Calculated properties

RPA@PBEsol gives cubic CoFe7 in No. 225 (remark: doubtful: it includes the strain energy of another functional's geometry) a ΔE_mix vs. Fm-3m Fe and Fm-3m Co of 34.41 meV atom⁻¹.